Calculated properties

NaCl-type cadmium sulfide, point defect Au(Cd), 1 in every 16 substituted; DFT-PBEsol; substitution energy 1.60 eV
InGaNSb [Cm], ultrathin sheet, 1 layer thick; DFT-PBEsol (remark: doubtful); density of states within about 0.2 eV of the Fermi level 0.217 states/eV per atom
ordered Ba₀.₅Sr₀.₅TiO₃ [Amm2], point defect In(Ti), 1 in every 6 substituted; PET-OMat-S (machine-learned potential); substitution energy 6.35 eV
NbTi₃C₄ [R-3m]; DFT-PBE; lattice constant a 3.098 Å; lattice constant c 30.23 Å